Simulation summary

Task: estimate the HSE06 result for neutral interstitial phosphorus (P_i) in In8PAs3Sb4 (R3m) (48-atom cell).
Answer: M_tot per cell 1 Bohr magnetons and maximum spin magnetic moment on a single atom 0.312 Bohr magnetons

Q: What does r²SCAN give for NbV4Pt5 (P4/mmm)?
A: The E_form is -0.62 eV atom⁻¹.

Task: estimate the PBEsol+DMFT result for Na3Li3ZnNi2O6 (P31m).
Answer: maximum long-time d-shell magnetic moment in the paramagnetic phase 1.891 Bohr magnetons and highest instantaneous on-site magnetic moment of the d electrons 1.922 Bohr magnetons

Q: What does optPBE-vdW give for a (010)-cut slab of Ga (about 12 Å thick)?
A: The calculated E_gap is 0.00 eV.

Q: What does HSE06 give for Cs3Rb2CuSb2 (R-3m)?
A: The Hill shear modulus is 6.49 GPa, the polycrystalline Young's modulus (Hill) is 16.77 GPa, the C11 is 26.82 GPa, the C12 is 10.24 GPa, the C13 is 3.09 GPa and the C33 is 34.77 GPa.

Task: estimate the PBEsol result for a (010)-oriented PdNiAu2Sn6 surface (P21/c) (12.8 Å film).
Answer: calculated E_gap 0.00 eV

Q: What does PET-MAD-S 1.6 (machine-learned potential) give for Zn3TaNb2F18 (Immm)?
A: The maximum zone-centre vibrational frequency of the computational cell is 655.3 1/cm and the mixing energy relative to ZnNbF6 and ZnTaF6 in the Fm-3m structure is -6.257 meV/atom.

Task: estimate the HSE12s result for a (100)-oriented CsK2Au2 surface (Cmc21) (5.1 Å film).
Answer: calculated E_gap 0.00 eV

Q: What does LDA give for a (001)-oriented Ta5NbW6 surface (Immm) (20.4 Å film)?
A: The E_vac − EF is 4.59 eV.

Q: What does SevenNet-l3i5 (machine-learned potential) give for BaPtO3 (P63mc)?
A: The E_form is -1.49 eV atom⁻¹.

Q: What does HSE06 give for Zn substituting for Mg (10-fold site) in Mg4AuSn (R-3m) (1 in 16)?
A: The N(E) within ~0.4 eV of EF is 0.320 states/eV per atom.

Task: estimate the SCAN+rVV10 result for a (11-20)-oriented SrCaNCl surface (R3m) (11.2 Å film).
Answer: VBM depth below vacuum 2.87 eV

Q: What does vdW-DF-C09 give for an antimony atom occupying a sulfur lattice site (SbS) in NaHS (R3m) (1 in 12) (remark: doubtful: it includes the strain energy of another functional's geometry)?
A: The energy of substitution is 3.47 eV.

Q: What does r²SCAN give for Ga4Al3N5P2 (Cm)?
A: The length of lattice vector a is 24.47 angstrom, the lattice parameter b is 3.342 angstrom and the c-axis length is 4.624 angstrom.

Task: estimate the LDA result for LiScNiSi (F-43m).
Answer: calculated largest energy gap near the Fermi level 0.706 eV and calculated energy separation between the highest filled and lowest empty states 0.706 eV

Task: estimate the r²SCAN+SOC result for Ti3W3Al2 (R32).
Answer: N(E) within ~0.2 eV of EF 1.017 states/eV per atom

Q: What does HISS give for InTaO3 (C2/m)?
A: The calculated E_gap is 2.35 eV.

Task: estimate the rev-vdW-DF2 result for the (001) surface of Ti5NbAl6 (Immm) (5.9 Å film).
Answer: calculated E_gap 0.00 eV

Q: What does PBEsol give for a (001)-cut slab of Ni5GeAs2 (about 11 Å thick (on the ordered crystal's own axes), with Sb for the outermost As)?
A: The E_vac − EF is 4.58 eV.

Task: estimate the PBEsol result for Co3Al2Si (P4/mmm).
Answer: compression modulus 204 GPa

Q: What does HSE06 give for a (101)-oriented Zr4AuGa surface (P4/mcc) (4.2 Å film)?
A: The calculated E_gap is 0.00 eV.

Task: estimate the vdW-DF2 result for the (110) surface of Hf2VPt (P4/mmm) (6.9 Å film).
Answer: E_vac − EF 4.40 eV

Q: What does HSE06 give for BaY3Ru (Pmma)?
A: The calculated E_gap is 0.00 eV.

Task: estimate the vdW-DF2 result for an indium atom occupying a germanium lattice site (InGe) (next to 2 Ge and 2 Si) in GeSi2 (Fmmm) (1 in 12).
Answer: calculated energy separation between the highest filled and lowest empty states 0.000 eV

Q: What does HSE06 give for Ga substituting for Co (next to 1 Cu, 1 In and 6 Sb) in In3Cu2Co2Sb3 (P3m1) (1 in 6)?
A: The N(E) within ~0.4 eV of EF is 0.338 states/eV per atom.

Task: estimate the r²SCAN result for Y5Sc3As7P (R3m).
Answer: atomic volume 23.0 Å^3/atom

Task: estimate the HISS result for a (111)-oriented Cs2CeCl6 surface (Fm-3m) (12.2 Å film).
Answer: calculated E_gap 4.01 eV

Task: estimate the r²SCAN result for a (001)-oriented Cu2Al surface (Cmcm) (4.2 Å film).
Answer: mean nearest-neighbor separation 2.538 angstrom, z_max − z_min of the slab's atomic positions 2.255 angstrom and minimum distance between any two atoms 2.533 angstrom

Task: estimate the r²SCAN result for Ti4CO (I41md).
Answer: length of lattice vector a 7.035 angstrom, c-axis length 6.111 angstrom, mass density 4.821 g/cm³, mean nearest-neighbor separation 2.076 angstrom and minimum distance between any two atoms 2.063 angstrom

Q: What does r²SCAN give for the (110) surface of PdNi2Zn3 (P4/mmm) (3.9 Å film) (remark: doubtful)?
A: The N(E) within ~0.2 eV of EF is 0.462 states/eV per atom.

Task: estimate the rMS-RPBEl result for NbMo3S2Se6 (P3m1).
Answer: N(E) within ~0.4 eV of EF 0.232 states/eV per atom

Task: estimate the r²SCAN result for a neutral Pd vacancy (site 3 of 4) in Ca2MnPd9 (P4/mmm) (24-atom cell).
Answer: N(E) within ~0.4 eV of EF 0.668 states/eV per atom, spin polarization around the Fermi energy -10.70 %, M_tot per cell 10.52 Bohr magnetons and maximum spin magnetic moment on a single atom 4.283 Bohr magnetons